| crystal | symmetry | case | method | remark | result |
|---|---|---|---|---|---|
| patronite VS4 | C2/c | neutral S-site vacancy (v_S), site 8f at 0.22 0.2 0.74, S-rich | r2SCAN+rVV10 | - | formation enthalpy 0.7 eV |
| Pb2B2O5 | P1 | Bi on Pb's site, site 1a at 0.75 0.49 0.17 | r2SCAN with HSE06 band edges | further charges may be stable | number of unpaired spins in charge state +1 0.00; number of unpaired spins in charge state 0 1; number of unpaired spins in charge state -1 0.00 |